the junction between PbHfxSn1−xO3 (x = 0.5) and PbSnO3, pseudomorphic on PbSnO3(001) was studied in a dielectric-dependent hybrid with spin–orbit coupling (remark: this method failed a lab check: barrier for electrons), where its conduction band lineup (PbSnO3 measured from PbHf0.5Sn0.5O3) equals -0.792 eV.